With LDA, we obtain for In2 Mn1 S2 Se2 [C2] (all spins aligned parallel) a magnetization M of 0.71 Bohr magnetons per atom.
Calculations on In1 Mn1 Rh2 [P4/mmm] (+1% (001) biaxial strain) with rMS-RPBEl yield a magnetization M of 1.14 Bohr magnetons per atom.